Calculated properties

GAM run on MgZn3Te4 (P3m1), (11-20) surface, 4.3 Å film finished: electron affinity χ = 2.97 eV
v2-sregTM run on Mn2VNb (P4/mmm), point defect Mg_Mn, doped with 6.25% magnesium finished: D(E) averaged from about 0.4 eV below to about 0.4 eV above EF = 0.505 states/eV per atom
PBEsol run on PdNi5CoSb (I212121) finished: atomic volume = 12.1 Å³ per atom
HSE06 run on (0 1 0) AuScBaS3 surface (P21/m), 7.8-Å-thick slab finished: ⟨dNN⟩ = 2.466 angstrom, slab thickness d between the centres of the outermost atoms = 6.804 angstrom, separation of the closest pair of atoms = 2.312 angstrom
r²SCAN run on MgCu2-type Ni2Sc, point defect Zn_Ni, doped with 6.25% zinc finished: unit cell dimension a = 6.877 angstrom, mean dopant–neighbour distance over the 6 closest atoms = 2.436 angstrom, volumetric strain based on volume per atom = 1.264 %
r²SCAN+rVV10 run on (10-10) wurtzite lithium bromide surface, 3.6-Å-thick slab finished: valence band maximum below the vacuum level = 7.54 eV
r²SCAN+rVV10 run on Sn4PtNiFe2Nb4 (I-4) finished: mh* (harmonic average over directions) = 1.094 m₀
r²SCAN run on (1 0 0) SnZrHf surface (P4/nmm), 4.1-Å-thick slab finished: surface energy γ = 1.73 J m⁻²
optPBE-vdW run on (1 0 0) RhCoBaGe2 surface (I-4m2), 6.1-Å-thick slab finished: D(E) averaged from about 0.2 eV below to about 0.2 eV above EF = 0.525 states/eV per atom
r²SCAN+rVV10 run on ordered AlP0.25As0.25Sb0.5 (R3m), neutral point defect V_Al (next to 1 P and 3 Sb), 32-site supercell (remark: doubtful: the moment doesn't fit the electron count, so bands are partly filled on this k-mesh) finished: total magnetic moment per cell = 0.814 μB, highest spin magnetic moment among all atomic sites = 0.225 μB
r²SCAN run on monocalcium aluminate (CaAl2O4) (P21/m), point defect Na_Al (site 1 of 2), 1 of 8 replaced finished: total magnetic moment per cell = 2 μB, highest spin magnetic moment among all atomic sites = 0.544 μB
HSE06 run on Al6InSb7 (R3m) finished: calculated largest energy gap near the Fermi level = 1.435 eV, calculated energy of the lowest unoccupied state relative to the highest occupied state = 1.435 eV
PBEsol run on Sn2Au3Sr (P-1), neutral point defect V_Sn (8-fold site), supercell size: 24 atoms, reference: pure elements finished: energy of formation = 1.46 eV
r²SCAN run on lanthanum disilicate (La2Si2O7) (C2/m), (1 1 0) surface plane, 5.7-Å-thick slab finished: valence band maximum below the vacuum level = 5.50 eV
r²SCAN+D3(BJ) run on V2Y2O7 (C2/m) finished: magnetization M = 0.18 Bohr magnetons per atom
HSE06 run on (0 1 0) LaN2 surface (C2/c), 4.1-Å-thick slab finished: calculated band gap Eg = 0.00 eV
HSE06 run on ordered Sr0.5Ca0.5IrSi (P4mm), point defect Ni_Ir, 1 of 8 replaced finished: substitutional energy = 1.18 eV
r²SCAN run on BiKSe2 (R3m), neutral point defect V_Bi, supercell size: 28 atoms, reference: pure elements finished: energy of formation = 4.50 eV
PBEsol run on (0 0 1) scheelite-type europium(II) molybdate surface, 11.5-Å-thick slab finished: work function φ = 3.75 eV
r²SCAN run on (11-20) Ni2PdCo3 surface (P-6m2), 3.8-Å-thick slab finished: ⟨dNN⟩ = 2.364 angstrom, slab thickness d between the centres of the outermost atoms = 2.927 angstrom, separation of the closest pair of atoms = 2.215 angstrom
vdW-DF-C09 run on (1 0 0) InAg5Sr surface (I-4m2), 3.6-Å-thick slab finished: work function φ = 4.16 eV
PBEsol run on YNiO3 (R-3c), neutral Ni-on-Y antisite, 40-atom cell (remark: doubtful) finished: electron spin polarization in an energy window around EF = 15.69 %
HSE06 run on (1 1 0) IrRuSc2 surface (Fm-3m), 9.0-Å-thick slab finished: work function φ = 4.05 eV
PBEsol run on InPt6Sc (P4/mmm) finished: D(E) averaged from about 0.4 eV below to about 0.4 eV above EF = 0.591 states/eV per atom
PBEsol run on (11-20) InZrSeS surface (R3m), 7.2-Å-thick slab finished: calculated band gap Eg = 0.00 eV
r²SCAN run on (1 1 0) W8V surface (I4/mmm), 13.3-Å-thick slab finished: surface energy γ = 3.46 J m⁻²
r²SCAN run on (0001) Mo2W2Ta surface (R-3m), 13.7-Å-thick slab finished: work function φ = 4.04 eV
r²SCAN run on Nb4SiC2P (P-6m2), point defect Ge_Si, 1 of 4 replaced finished: D(E) averaged from about 0.4 eV below to about 0.4 eV above EF = 0.319 states/eV per atom
r²SCAN+D4 run on beta-indium monoselenide (P63/mmc), point defect Au_Se, 1 of 16 replaced (remark: doubtful: the moment doesn't fit the electron count, so bands are partly filled on this k-mesh) finished: total magnetic moment per cell = 0.780 μB, highest spin magnetic moment among all atomic sites = 0.091 μB
PBEsol run on Ir2MnTe6, (010) film, about 8 Å thick (on the ordered crystal's own axes), with Rh for the outermost Ir finished: work function φ = 4.74 eV
HISS run on PtNi (C2/m), point defect Co_Ni (next to 4 Ni and 8 Pt), 1 of 16 replaced (remark: doubtful: the cells may be in different spin or electronic states, so their differences needn't come from the stated change) finished: D(E) averaged from about 0.4 eV below to about 0.4 eV above EF = 0.298 states/eV per atom, electron spin polarization in an energy window around EF = -18.46 %, total magnetic moment per cell = 20.75 μB, highest spin magnetic moment among all atomic sites = 2.459 μB
GAM run on NiPt2Fe3 (C2/m) finished: magnetization M = 1.70 Bohr magnetons per atom